Simulation summary

Compound & Space group & System & Method & Remark & Result \\
\hline
c-BAs & - & Au_B center & DD-RSH-CAM & - & highest stable charge state 1 e \\
rhombohedral BaTiO3 & - & Pb_Ti center & r2SCAN with HSE06 band edges & - & highest stable charge state 0.00 e; lower limit of the stable charge states -2 e \\
B1 PbSe & - & Cr_i center & r2SCAN+rVV10 with HSE06 band edges & a lower state may be missing; a charge may not be stable; a further charge may be stable; this method missed its lab check & highest stable charge state 2 e \\
stibnite (Sb2S3) & - & Zr_Sb center, substitutional on Wyckoff letter c (multiplicity 4), sulfur coordination number 5, mean neighbour distance 2.70 Å & DFT-HSE06 & a lower state may be missing; this method missed its lab check & highest stable charge state 1 e; lower limit of the stable charge states -1 e \\
PbZrO3 & Pbam & B on Zr's site & r2SCAN with HSE06 band edges & a further charge may be stable; this method missed its lab check & highest stable charge state 1 e \\
monoclinic GaAl7N8 & Cm & Au_Al center, chemically ordered alloy, 2a site, 4 N neighbors, mean bond length 1.90 Å & DFT-HSE06 & - & highest stable charge state 1 e; lower limit of the stable charge states -2 e \\
normal spinel MgAl2O4 & - & Sn_Al center & DD-RSH-CAM & this method missed its lab check & highest stable charge state 1 e; lower limit of the stable charge states -3 e \\
wurtzite BeO & - & Cr_i center & DD-RSH-CAM & a lower state may be missing; a further charge may be stable; the carriers may be the host's own; a charge may not be stable; this method missed its lab check & highest stable charge state 4 e \\
zinc-blende GaP & F-43m & Li_Ga center & DD-RSH-CAM & a further charge may be stable & highest stable charge state 0.00 e; lower limit of the stable charge states -2 e \\
cubic GaAl3P4 & P-43m & Au_i center, alloy with an ordered atomic arrangement & DFT-HSE06 & a lower state may be missing; a further charge may be stable; this method missed its lab check & highest stable charge state 1 e; lower limit of the stable charge states -1 e \\
tetragonal InAlP2 & P-4m2 & Cd_Al center & r2SCAN with HSE06 band edges & this method missed its lab check & highest stable charge state 0.00 e; lower limit of the stable charge states -1 e \\
zircon (ZrSiO4) & - & Sr_Zr center & DD-RSH-CAM & a further charge may be stable & highest stable charge state 0.00 e; lower limit of the stable charge states -2 e \\
Al2SbAs & P-4m2 & vanadium (V, which isn't a vacancy) on Al's site, an ordered alloy & r2SCAN+rVV10 with HSE06 band edges & this method missed its lab check & highest stable charge state 0.00 e; lower limit of the stable charge states -1 e \\
monoclinic Al7BN8 & Cm & Ni_i center, alloy with an ordered atomic arrangement & r2SCAN with HSE06 band edges & a lower state may be missing; a charge may not be stable & highest stable charge state 4 e \\
InSb-I & - & Au_i center & r2SCAN+rVV10 with HSE06 band edges & a lower state may be missing; this method missed its lab check & highest stable charge state 1 e; lower limit of the stable charge states 0.00 e \\
tetragonal GaAlSb2 & P-4m2 & Sn_Sb center, alloy with an ordered atomic arrangement & r2SCAN+rVV10 with HSE06 band edges & this method missed its lab check & highest stable charge state 0.00 e; lower limit of the stable charge states -1 e \\
tellurobismuthite (Bi2Te3) & - & Mg_i center & DFT-HSE06 & a further charge may be stable; a lower state may be missing; this method missed its lab check & highest stable charge state 2 e; lower limit of the stable charge states 0.00 e \\
cubic Ga7AlAs8 & F-43m & Ti_Al center, alloy with an ordered atomic arrangement & DFT-HSE06 & this method missed its lab check & highest stable charge state 1 e; lower limit of the stable charge states -1 e \\
monoclinic InAl7N8 & Cm & Pd_Al center, chemically ordered alloy, 2a site, 4 N neighbors, mean bond length 1.91 Å & DD-RSH-CAM & a charge may not be stable & highest stable charge state 2 e \\
HfZrO4 & P-1 & Co_i center, alloy with an ordered atomic arrangement & DFT-HSE06 & a lower state may be missing; this method missed its lab check & highest stable charge state 3 e; lower limit of the stable charge states -1 e \\
wurtzite CdS & P63mc & K_i center & DFT-HSE06 & a lower state may be missing; this method missed its lab check & highest stable charge state 1 e; lower limit of the stable charge states 0.00 e \\
rhombohedral LaAlO3 & R-3c & Ru on La's site & DD-RSH-CAM & a further charge may be stable & highest stable charge state 3 e \\
monoclinic BiSbTe3 & P2/m & Li_i center, alloy with an ordered atomic arrangement & DD-RSH-CAM & a lower state may be missing; this method missed its lab check & highest stable charge state 1 e; lower limit of the stable charge states 0.00 e \\
1T-HfS2 & P-3m1 & Ni_Hf center & DFT-HSE06 & this method missed its lab check & highest stable charge state 0.00 e; lower limit of the stable charge states -2 e \\
rhombohedral Sb2Te3 & R-3m & Pb_Sb center & DFT-HSE06 & this method missed its lab check & highest stable charge state 0.00 e; lower limit of the stable charge states -1 e \\
tetragonal MgZnSe2 & P-4m2 & O_i center, alloy with an ordered atomic arrangement & r2SCAN+rVV10 with HSE06 band edges & a lower state may be missing & highest stable charge state 1 e; lower limit of the stable charge states -2 e \\
triclinic Ge4Se3S & P-1 & N_Se center, ordered alloy, Wyckoff position 2i, coordinated by 3 Ge at an average distance of 2.56 Å & DFT-HSE06 & a lower state may be missing; a further charge may be stable; not checked against measurements & highest stable charge state 0.00 e; lower limit of the stable charge states -1 e \\
orthorhombic Si2CN4 & Aea2 & Br_N center, site 8b, first coordination shell 1 × C, average site–C distance 1.21 Å & DFT-HSE06 & a further charge may be stable & highest stable charge state 2 e; lower limit of the stable charge states 0.00 e \\
cubic Sc2O3 & Ia-3 & Ni_i center & r2SCAN with HSE06 band edges & a lower state may be missing; a further charge may be stable; the carriers may be the host's own; a charge may not be stable & highest stable charge state 4 e \\
rhombohedral Bi2Se3 & - & Ag_i center & r2SCAN+rVV10 with HSE06 band edges & a lower state may be missing; this method missed its lab check & highest stable charge state 1 e; lower limit of the stable charge states 0.00 e \\
ordered inverse spinel Zn2SnO4 & P4122 & Ba_Zn center, substitutional on Wyckoff letter c (multiplicity 4), oxygen coordination number 4, mean neighbour distance 1.99 Å & DFT-HSE06 & a charge may not be stable & highest stable charge state 2 e \\
CuAu-ordered GaAlAs2 & P-4m2 & vanadium (V, which isn't a vacancy) on Ga's site, an ordered alloy & DD-RSH-CAM & this method missed its lab check & highest stable charge state 0.00 e; lower limit of the stable charge states -1 e \\